GGA-PBEsol predicts that the scandium indium yttrium nitride Sc2InYN4 (P4/mmm) has a density of 5.850 g/cm^3, an avg. NN distance rNN of 2.272 angstrom, an a-axis length of 3.283 angstrom, a unit cell dimension c of 9.208 angstrom and a mean distance d_avg of the 6 nearest atoms from the Y site of 2.325 angstrom. GGA-PBEsol predicts that Hg2MgZnS4 (P3m1) (P3m1 order with 10% unlike pairs) has a density of 5.556 g/cm^3, an avg. NN distance rNN of 2.438 angstrom, an a-axis length of 4.020 angstrom and a unit cell dimension c of 26.44 angstrom. GGA-PBEsol predicts that GeSc2Te4 (Cccm) has a density of 5.724 g/cm^3, an avg. NN distance rNN of 2.879 angstrom, an a-axis length of 8.282 angstrom, a unit-cell edge length b of 11.53 angstrom and a unit cell dimension c of 8.174 angstrom. rev-vdW-DF2 predicts that TiPt4Te6Se4 (P3m1) has a density of 8.914 g/cm^3, an avg. NN distance rNN of 2.656 angstrom, an a-axis length of 3.909 angstrom and a mean distance d_avg of the 6 nearest atoms from the Pt site of 2.626 angstrom.